Calculated properties

BLYP gives Cs3KSc4Te8 (Imm2) (remark: doubtful: it includes the strain energy of another functional's geometry) a mixing enthalpy with respect to P63/mmc CsScTe2 and P63/mmc KScTe2 of 4.864 meV/atom.